a free-standing (111) film of 6 cation layers cut from polar orthorhombic (Pca21) Hf0.5Zr0.5O2, polar axis c, Hf and Zr in alternate planes, with 1 × (OH⁻ added on the positive face and H⁺ added on the negative face), doped with 1 Ti for Hf per 45 Å² cell, dopants in the outermost cation layer at the polarization's negative face by LDA on r2SCAN+rVV10 geometries (remark: not checked against measurements) → ΔE_sol (host + rutile TiO₂ → doped host + monoclinic HfO₂) 0.113 eV per Ti